DFT results

## SiH₃CH₃ on the Si-terminated (110) surface of Mo₃Si precovered with 5.9 I/nm², 1.35 nm² cell
rev-vdW-DF2 results
C–H bond length in the adsorbate: 1.10 Å
C–Si bond length in the adsorbate: 1.88 Å
longest Si-H bond length in the adsorbate: 1.50 Å

## Ir(100) with adsorbed CH₄
rev-vdW-DF2 results
C–H bond length in the adsorbate: 1.10 Å